Simulation summary

We ran RPBE on Nb on Ni's site at the 1/2⟨110⟩ edge dislocation in Ni in Fm-3m (Burgers vector 1/2⟨110⟩, line along ⟨112⟩, glide plane (111), one defect per 8.7 Å of line) and found that its bulk value of the shortest Nb bond length is 2.55 Å, its Löwdin partial charge of Nb in bulk material is -0.12 e and its Hirshfeld magnetic moment of Nb in the bulk is 0.21 Bohr magnetons.